## tetragonal Fe1 Li1 O6 Se2 (I-42d)
r²SCAN+U results
V/N: 14.3 Å³/atom